Simulation summary

Task: estimate the r2SCAN meta-GGA result for interstitial O at the asymmetric 61.9° grain boundary (1 -5 5)/(-7 -1 1) (Σ17) in fluorite CoSi2 (site ranked 41 of 77 from the most stable by a learned potential, 0.99 solute atoms per nm²) (remark: not checked against measurements; may depend on the cell's size).
Answer: segregation energy from its most stable site in bulk CoSi2 (negative if bound) 0.22 eV